CsTbS2 (R-3m, rhombohedral); HSE06; largest spin moment on one atom: 5.900 μB
ScZn3InO6 (R3m, rhombohedral), neutral zinc vacancy (site 3 of 3), calculated in a cell of 33 atoms; r2SCAN; largest spin moment on one atom: 0.223 μB